- ZnBe3O4 (I-42m): r2SCAN volume 8 Å³/atom